Computed values

We ran LDA on ordered InP0.5As0.5 (space group P-4m2, #115) (remark: doubtful: the k-mesh, or the interpolation on it, may be too coarse) and found that its longitudinal speed of sound in a polycrystal is 4.227 km/s, its transverse speed of sound in a polycrystal is 2.233 km/s and its elastic Debye temperature is 250.1 K.
We ran PET-OMAD-S (machine-learned potential) on Au3Mg (space group Pm-3m, #221) and found that its longitudinal speed of sound in a polycrystal is 3.333 km/s, its transverse speed of sound in a polycrystal is 1.401 km/s and its elastic Debye temperature is 184.2 K.
We ran MACE-MPA-0 (machine-learned potential) on MgAuAl (space group F-43m, #216) and found that its longitudinal speed of sound in a polycrystal is 3.792 km/s, its transverse speed of sound in a polycrystal is 1.864 km/s and its elastic Debye temperature is 228.7 K.
When diamond cubic Si (space group Fd-3m, #227) is calculated with SCC-DFTB (tight binding), the longitudinal speed of sound in a polycrystal is 8.870 km/s, the transverse speed of sound in a polycrystal is 5.199 km/s and the elastic Debye temperature is 628.6 K. When it is measured, the longitudinal speed of sound is 9.04 km/s, the transverse speed of sound is 5.33 km/s and the Debye temperature is 630 K.